Simulation summary

Ir3Co [P-6m2] by r²SCAN → magnetization M 0.6 Bohr magnetons per atom
PtSeTe [P-3m1], neutral missing Pt atom (v_Pt) (next to 6 Te), pure-element reservoirs, 36-atom supercell by LDA (remark: doubtful: it includes the strain energy of another functional's geometry) → E_form 2.1 eV